[transition-state theory on rev-vdW-DF2//r2SCAN+rVV10 (no better than guessing on published processes)] bare W(110) versus amorphous Si3N4 with surface densities of 4.3 nm⁻² NH2 and 4.3 nm⁻² NH, initial uptake of tris(dimethylamino)silane after the inhibitor (dimethylamino)trimethylsilane (100 Pa; a full layer wherever it stays), p_precursor = 10 Pa (remark: this method missed its lab check on sticking probabilities; first steps on ideal surfaces, not a film's selectivity; one patch of a glass that a learned potential made; the limits are for a further step that takes 1 s or no time; the reference surface relaxed to a lower form; the slab has a lower form; this approach missed its lab check on selectivity; uptake on W(110) may be too high): lower limit of log_10[R_uptake(W(110))/R_uptake(Si3N4)] at 150 °C = -18.8, lower limit of log_10[R_uptake(W(110))/R_uptake(Si3N4)] at 250 °C = -17.9, lower limit of log_10[R_uptake(W(110))/R_uptake(Si3N4)] at 350 °C = -17.4, log10(uptake rate on W(110) / uptake rate on Si3N4) at 150 °C, upper limit = -7.9, log10(uptake rate on W(110) / uptake rate on Si3N4) at 250 °C, upper limit = -6.7, log10(uptake rate on W(110) / uptake rate on Si3N4) at 350 °C, upper limit = -5.8